Calculated properties

PBE0-D3(BJ) run on gaseous Cu(hfac)2(NMe3), hfac: hexafluoroacetylacetonato finished: d_min(Cu-O), central atom to ligand = 1.940 Å, d_max(Cu-O), center to ligand = 2.186 Å, d(Cu-N), centre to ligand = 2.056 Å, IAO net atomic charge on the central copper atom = 1.29 e, atoms-in-molecules (AIM) charge of the central Cu atom = 1.26 e